DFT results

According to r2SCAN+rVV10, the reaction Ca-O + H2O → Ca-OH + H-O of one molecule with one Ca-O bond in vitreous CaMgSi2O6 (at one 2.36 Å bond picked as typical, with the attacked Ca bonded to 6 O, and the leaving O to 1 Si, 1 Mg and 1 Ca at angles of 104° and 129° to the bond, with the molecule beside it, before it reacts) (remark: a learned potential made the glass; other bonds change too) has a net atomic charge on the attacked Ca (Bader) of 1.66 e, a Bader charge of the leaving oxygen of -1.61 e, a Bader charge on the O atom of the molecule of -1.38 e and an atoms-in-molecules (AIM) net charge of the transferred hydrogen of 0.64 e.
According to rev-vdW-DF2, one O-for-Si substitution 4.5 Å deep in CoSi2(111) with Si termination (O relaxes off the site) (remark: in this small cell a structure with slid planes lies lower) has a perpendicular height of oxygen measured from the outermost atoms of the clean surface of -5.14 Å, an O offset from the lattice site of 1.11 Å, a r(O–nearest Si) of 1.68 Å, a r(O–nearest Co) of 1.98 Å, a QTAIM charge of O of -1.33 e and a maximum relaxation distance of any host atom of 0.15 Å.
According to r2SCAN+rVV10 with PBEsol's Born charges and ε∞, rutile TiO2 with 4 F for O and 1 Ti vacancy in 16 formula units (lowest arrangement found, stress-free, space group P1, the ideal rutile cell's axes a ≤ b, single domain at 0 K and fixed strain) (remark: this method missed its lab check; the cell is polar, so this may be a frozen ferroelectric's response; undoped rutile TiO2 comes out much too soft) has an effective dielectric constant along the c axis over a ±1 MV/cm field range of 173, a ΔP_c at 1 MV/cm (E ∥ c, stiffer sense) of 14.66 μC/cm2, a stored energy density U for a 1 MV/cm field in the less polarizable sense of the c axis of 6.51 J/cm³, an induced polarization P_ind at E = 1 MV/cm (along c, softer polarity) of 15.79 μC/cm2 and a dielectric energy storage density at 1 MV/cm along the more polarizable of the +c and −c directions of 6.92 J/cm³.
According to transition-state theory on RPBE//r2SCAN+rVV10, the reaction N-H* + SiCl4 → N-SiCl3* + HCl (first ligand exchange) on α-cristobalite SiO2(101) with 4.9 NH2 per nm² (1.63 nm² cell) (remark: r2SCAN+rVV10 missed its lab check on barriers; the surface is metastable, as it has a lower form) has a log10 of the number of barrier crossings per second per free site from the gas at 1 Torr and 100 °C of -12.7, a log10 of the number of barrier crossings per second per free site from the gas at 1 Torr and 200 °C of -9.9, a log10 of the number of barrier crossings per second per free site from the gas at 1 Torr and 300 °C of -8.0 and a log10 of the number of barrier crossings per second per free site from the gas at 1 Torr and 400 °C of -6.7.
At the r2SCAN with semicore states level, a Zn atom (bonded to 4 O at 1.87 to 2.10 Å) in amorphous InGaZnO4 of low density (5.24 g/cm³) (defect-free, quenched sample 7) (remark: such values missed their lab check; a learned potential made the glass) shows a ⁶⁷Zn quadrupolar coupling constant C_Q of -31.2 MHz.
According to transition-state theory on r2SCAN+rVV10, the reaction Ta-O + NH3 → Ta-NH2 + H-O of one molecule with one Ta-O bond in vitreous Ta2O5 (at one 2.04 Å bond picked for a low transition state, with the attacked Ta bonded to 6 O, and the leaving O to 2 Ta at an angle of 110° to the bond) (remark: not checked against measurements; a learned potential made the glass; other bonds change too; the search is unsure in glasses with a metal; the attacked bond doesn't fully break; no tunnelling or back reaction) has a decadic logarithm of the rate in s⁻¹, normalised per bond, with the dissolved molecules in equilibrium with 1 bar of gas at 400 °C of 3.3 and a decadic logarithm of the rate in s⁻¹, normalised per bond, with the dissolved molecules in equilibrium with 1 bar of gas at 900 °C of 4.2.
At the GGA-PBEsol level, the Al adatom on Al-terminated L10 TiAl(100) (ideal cut, lowest-energy termination) (remark: the same calculation in r2SCAN missed its lab check on pure metals' adatoms) shows an activation energy for migration along [010] of 0.08 eV, a Q_∥ (E_f + E_m) for diffusion parallel to [010], stoichiometric crystal at 300 °C of 0.98 eV, a diffusion barrier E_m perpendicular to [010] of 0.23 eV and a diffusion activation energy Q = E_f + E_m across [010], stoichiometric crystal at 300 °C of 1.13 eV.
According to rev-vdW-DF2, CH2CCCHCHC adsorbed on Al/Ir-terminated IrAl(110) has a net QTAIM charge on the adsorbate of -1.56 e, a ΔΦ upon adsorption (1 adsorbate per 1.02 nm²) of -0.62 eV and a highest harmonic wavenumber of the adsorbate of 3070 cm^-1.
At the LC-ωPBE-D3(BJ)/SMD//B3LYP-D4 level, Si–N bond rupture in the Si(NHSiH3)(OSiH3)(OH)-NHSiH3 cluster model of silicon oxynitride on reaction with H2O in aqueous medium (3 further explicit waters, in pure water, associative path) (remark: this method missed its lab check; in ωB97M-V/SMD it lies below a neighboring minimum, so is no barrier from that side) shows a ΔG_TS1 vs. isolated reactants (Si–O bond making plus 2 H transfers, T = 25 °C) of 82.4 kJ/mol, a relative Gibbs energy of TS2 (hydrogen transfer, 25 °C, separated reactants as zero) of 80.0 kJ/mol and a ΔG‡ for Si-N bond cleavage via TS3 measured from the separated reactants at 25 °C of 28.9 kJ/mol.
According to ωB97M-V//ωB97X-D3(BJ), gaseous Ru(CO)3(CNMe) (name: tricarbonyl(methyl isocyanide)ruthenium) has an energy change of the cation on relaxation from the neutral geometry of -1.08 eV and an anion relaxation energy (E_relaxed − E_neutral geometry) of -0.36 eV.
According to r2SCAN+rVV10, the Ge monovacancy in free-standing puckered GeSe monolayer (remark: one charge is never the lowest in HSE06 (negative U); such values missed their lab check) has a (0/-1) CTL above the VBM of 0.76 eV, a (0/-1) CTL below the CBM of 0.84 eV and a (0/-1) charge transition level relative to the vacuum level of -4.22 eV.
According to r2SCAN ΔSCF on HSE06 geometries, a Si atom (bonded to 3 Si at 2.27 to 2.38 Å and 1 Ge at 2.62 Å; 1.1 Å from the defect's centre; 2.5 Å into the Si0.75Ge0.25 from the interface) at a regular Si-Si bond (charge 0; 1.4 Å into the Si0.75Ge0.25 from the interface) in a stack of Si0.75Ge0.25(001)/SiO2 heterostructure with the Si0.75Ge0.25 epitaxially strained to Si (remark: atoms' shifts narrowly missed their lab check; one small model of the interface; the alloy is an ordered stand-in; atoms move off their sites; the frozen core made Si's shifts 12% too large in test molecules) has a Si 2p CLS vs. the same atom with the defect absent of -0.90 eV.
According to r²SCAN, a stack of monoclinic HfO2(010) between TiN(001) electrodes with 7.5 more O per nm² (interface 1) (remark: one small model of the interface) has a metal gate/oxide interface bond density for Ti-O bonds of 22.5 per nm² and an average Ti-O bond length at the electrode/oxide interface, from electrode to oxide of 1.97 Å.
At the HSE level, W on Mo's site in free-standing monolayer 2H-MoS2 (remark: such sites, shapes and spins missed their lab check) shows a total spin magnetisation (q = 0) of 0.0 μB, a d_min(W–S) in charge state 0 of 2.39 Å and a Bader net charge on tungsten in charge state 0 of 1.51 e.
According to rev-vdW-DF2//r2SCAN+rVV10, the reaction HfCl4 → HfCl3* + Cl* at a full inhibitor layer of ethanol (bound by EtOH → C2H5O* + ½ H2; 5.7 per nm²) on clean ruthenium (0001) surface (1.57 nm² cell) (remark: not checked against measurements; the inhibitors move aside, over an unknown barrier) has a ΔE_r for forming the adsorbed products from the non-interacting reactants of -1.83 eV.
According to ωB97M-V//ωB97X-D3(BJ), the gas-phase dissociation Al(hfac)⁺ → Al⁺ + hfac (hfac: hexafluoroacetylacetonato) (remark: not checked against measurements) has a 0 K dissociation energy of 3.09 eV.